Computed values

We ran HSE06 ΔSCF on r2SCAN+rVV10 geometries on a surface O atom (bonded to Si, and to In of the adsorbate; accepting an H bond from O; 0.4 Å below the adsorbate-free surface's top heavy atom) beside the adsorbed product of the step O-InMe2* + NH3 → O-InMe(NH2)* + CH4 (earlier: InMe3 binds at O-H and loses Me as CH4) on (101) surface of α-cristobalite SiO2 with a single-silanol density of 4.9 nm⁻² (coverage 0.61 per nm²) (remark: its lab check passed, but had no case like this; the product may have lower forms) and found that its core-level O 1s binding energy (from the vacuum level of the adsorbate-free surface, calibrated to one measured line) is 536.52 eV and its core-level O 1s binding-energy shift (relative to the substrate's own line) is -1.44 eV. When an O atom (bonded to H and C; donating an H bond to O) of intact adsorbed HCOOH on clean wurtzite ZnO(10-10) (coverage 0.75 per nm²) is calculated with HSE06 ΔSCF on r2SCAN+rVV10 geometries (remark: at best metastable, as a reacted form is lower), the core-level O 1s binding energy (from the vacuum level of the adsorbate-free surface, calibrated to one measured line) is 537.95 eV and the core-level O 1s binding-energy shift (relative to the substrate's own line) is 2.57 eV. When an O atom (bonded to C; O-C 1.14 Å; one of 2 alike) of intact adsorbed Mo(CO)6 on pristine MgO (100) facet (coverage 0.71 per nm²) is calculated with r2SCAN ΔSCF on r2SCAN+rVV10 geometries (remark: its lab check passed, but had no case like this; a bond of the surface opens), the core-level O 1s binding energy (from the vacuum level of the adsorbate-free surface, calibrated to one measured line) is 537.98 eV, the core-level O 1s binding-energy shift (relative to the substrate's own line) is 4.11 eV, the initial-state part of the O 1s shift (relative to the substrate's own line) is 4.13 eV and the final-state (screening) part of the O 1s shift (relative to the substrate's own line) is -0.02 eV. We ran PBEsol ΔSCF on r2SCAN+rVV10 geometries on a surface O atom (bonded to Ge, and to Hf of the adsorbate; 0.1 Å above the adsorbate-free surface's top heavy atom) beside reacted HfCp(NMe2)3 (turned into C11H24HfN3 (with H from the slab, on O)) on Ge(100)-(2×1):H,OH with one of each on every dimer and all OH along the same edge of the row (coverage 0.78 per nm²) (remark: its lab check passed, but had no case like this; other products may be lower) and found that its core-level O 1s binding energy (from the vacuum level of the adsorbate-free surface, calibrated to one measured line) is 534.61 eV. We ran HSE06 ΔSCF on r2SCAN+rVV10 geometries on an O atom (in C6H14O2Ti; bonded to C and Ti, and to Hf of the surface) of the adsorbed product of the step O-H* + O-Ti(OiPr)3* → (O)2Ti(OiPr)2* + iPrOH (earlier: Ti(OiPr)4 binds at O-H and loses OiPr as iPrOH) on hydroxylated monoclinic HfO2(-111), with 2.3 terminal OH and 2.3 bridging OH per nm² (coverage 0.76 per nm²) (remark: its lab check passed, but had no case like this; the product may have lower forms) and found that its core-level O 1s binding energy (from the vacuum level of the adsorbate-free surface, calibrated to one measured line) is 535.95 eV and its core-level O 1s binding-energy shift (relative to the substrate's own line) is 0.75 eV. We ran PBEsol ΔSCF on r2SCAN+rVV10 geometries on an O atom (in C5H7CuO2; bonded to C and Cu; one of 2 alike) of the adsorbed product of the step Cu(acac)2 → Cu(acac)* + acac* on bare Ir(111) (coverage 0.98 per nm²) (remark: its lab check passed, but had no case like this; the product may have lower forms) and found that its core-level O 1s binding energy (from the Fermi level, calibrated to one measured line) is 531.06 eV. We ran HSE06 ΔSCF on r2SCAN+rVV10 geometries on a surface O atom (bonded to 2 Al, and to Ga of the adsorbate; level with the adsorbate-free surface's top heavy atom; one of 2 alike) beside the adsorbed product of the step O-H* + O-GaEt2* → (O)2GaEt* + C2H6 (earlier: GaEt3 binds at O-H and loses Et as C2H6) on hydroxylated α-Al2O3(0001) termination with 15.3 μ-OH/nm² (coverage 0.73 per nm²) (remark: its lab check passed, but had no case like this; the product may have lower forms) and found that its core-level O 1s binding energy (from the vacuum level of the adsorbate-free surface, calibrated to one measured line) is 533.77 eV and its core-level O 1s binding-energy shift (relative to the substrate's own line) is -0.39 eV. When a surface O atom (bonded to 2 Ga, and to W of the adsorbate; 0.2 Å below the adsorbate-free surface's top heavy atom) beside reacted WF6 (split into F5W (on Ga and O) and F (on Ga)) on bare β-Ga2O3(010) (coverage 0.73 per nm²) is calculated with HSE06 ΔSCF on r2SCAN+rVV10 geometries (remark: its lab check passed, but had no case like this; the surface is metastable, as it has a lower form; other products may be lower), the core-level O 1s binding energy (from the vacuum level of the adsorbate-free surface, calibrated to one measured line) is 537.14 eV and the core-level O 1s binding-energy shift (relative to the substrate's own line) is 0.84 eV. We ran HSE06 ΔSCF on r2SCAN+rVV10 geometries on a surface O atom (bonded to 2 H and Ta; donating an H bond to Cl; 2.0 Å below the adsorbate-free surface's top heavy atom) beside reacted HCl (split into Cl (on Ta) and H (on O)) on amorphous Ta2O5 with a surface OH density of 4.7 nm⁻² (coverage 0.79 per nm²) (remark: its lab check passed, but had no case like this; one small patch, and a learned potential made the glass; the surface is metastable, as it has a lower form; other products may be lower) and found that its core-level O 1s binding energy (from the vacuum level of the adsorbate-free surface, calibrated to one measured line) is 538.84 eV and its core-level O 1s binding-energy shift (relative to the substrate's own line) is 3.52 eV. We ran HSE06 ΔSCF on r2SCAN+rVV10 geometries on a surface O atom (bonded to H and 3 Cu; 0.3 Å below the adsorbate-free surface's top heavy atom) beside reacted hexafluoroacetylacetone (enol) (split into C5HF6O2 (on Cu) and H (on O)) on pristine Cu2O (111) facet (coverage 0.81 per nm²) (remark: its lab check passed, but had no case like this; another termination may be more stable; the surface is metastable, as it has a lower form; includes a rearrangement of the slab; other products may be lower) and found that its core-level O 1s binding energy (from the vacuum level of the adsorbate-free surface, calibrated to one measured line) is 537.83 eV and its core-level O 1s binding-energy shift (relative to the substrate's own line) is 2.16 eV. We ran HSE06 ΔSCF on r2SCAN+rVV10 geometries on a surface O atom (bonded to 2 Zn, and to Zr of the adsorbate; 0.3 Å below the adsorbate-free surface's top heavy atom) beside the adsorbed product of the step O-H* + O-ZrCl3* → (O)2ZrCl2* + HCl (earlier: ZrCl4 binds at O-H and loses Cl as HCl) on amorphous InGaZnO4 with a surface OH density of 6.9 nm⁻² (coverage 0.86 per nm²) (remark: its lab check passed, but had no case like this; one small patch, and a learned potential made the glass; the surface is metastable, as it has a lower form; the product may have lower forms) and found that its core-level O 1s binding energy (from the vacuum level of the adsorbate-free surface, calibrated to one measured line) is 534.67 eV and its core-level O 1s binding-energy shift (relative to the substrate's own line) is 0.13 eV. We ran PBEsol ΔSCF on r2SCAN+rVV10 geometries on an O atom (in Cl3MoO; bonded to Mo) of the adsorbed product of the step MoOCl4 → MoOCl3* + Cl* on pristine rhodium (111) substrate (coverage 1.01 per nm²) (remark: its lab check passed, but had no case like this; the product may have lower forms) and found that its core-level O 1s binding energy (from the Fermi level, calibrated to one measured line) is 529.98 eV. We ran PBEsol ΔSCF on r2SCAN+rVV10 geometries on an O atom (bonded to C, and to Si of the surface; accepting an H bond from O) of intact adsorbed acetone on amorphous Si2N2O with 1.7 NH2, 3.4 OH and 3.4 NH per nm² (coverage 0.85 per nm²) (remark: its lab check passed, but had no case like this; one small patch, and a learned potential made the glass; the surface is metastable, as it has a lower form) and found that its core-level O 1s binding energy (from the vacuum level of the adsorbate-free surface, calibrated to one measured line) is 536.92 eV and its core-level O 1s binding-energy shift (relative to the substrate's own line) is 0.57 eV. We ran HSE06 ΔSCF on r2SCAN+rVV10 geometries on an O atom (bonded to C and Ti; accepting an H bond from N; one of 4 alike) of intact adsorbed Ti(OMe)4 on (0001) surface of β-Si3N4 with NH2 and NH coverages of 6.0 and 6.0 nm⁻² (coverage 0.67 per nm²) (remark: its lab check passed, but had no case like this) and found that its core-level O 1s binding energy (from the vacuum level of the adsorbate-free surface, calibrated to one measured line) is 535.24 eV. When a surface O atom (bonded to 3 Zr, and to Ti of the adsorbate; 1.1 Å below the adsorbate-free surface's top heavy atom) beside reacted Ti(OiPr)4 (split into C9H21O3Ti (on O and Zr) and C3H7O (on Zr)) on bare monoclinic ZrO2(-111) (coverage 0.56 per nm²) is calculated with r2SCAN ΔSCF on r2SCAN+rVV10 geometries (remark: its lab check passed, but had no case like this; other products may be lower), the core-level O 1s binding energy (from the vacuum level of the adsorbate-free surface, calibrated to one measured line) is 535.18 eV, the core-level O 1s binding-energy shift (relative to the substrate's own line) is 0.03 eV, the initial-state part of the O 1s shift (relative to the substrate's own line) is -0.05 eV and the final-state (screening) part of the O 1s shift (relative to the substrate's own line) is 0.08 eV. When an O atom (bonded to C, and to Ti of the surface) of intact adsorbed acetylacetone (enol) on fluorinated anatase TiO2(101), with 5.2 terminal F and 5.2 bridging F per nm² (coverage 0.86 per nm²) is calculated with r2SCAN ΔSCF on r2SCAN+rVV10 geometries (remark: its lab check passed, but had no case like this; a bond of the surface opens), the core-level O 1s binding energy (from the vacuum level of the adsorbate-free surface, calibrated to one measured line) is 538.57 eV, the core-level O 1s binding-energy shift (relative to the substrate's own line) is 1.23 eV, the initial-state part of the O 1s shift (relative to the substrate's own line) is 0.14 eV and the final-state (screening) part of the O 1s shift (relative to the substrate's own line) is 1.09 eV. We ran PBEsol ΔSCF on r2SCAN+rVV10 geometries on an O atom (in C4H10AlO; bonded to C and Al) of reacted AlMe2(OiPr) (split into C4H10AlClO (with Cl from the slab, with no bond to the surface) and CH3 (on Si)) on chlorine-passivated Si(111) surface with one Cl per outermost Si atom (coverage 0.87 per nm²) (remark: its lab check passed, but had no case like this; other products may be lower) and found that its core-level O 1s binding energy (from the vacuum level of the adsorbate-free surface, calibrated to one measured line) is 536.41 eV.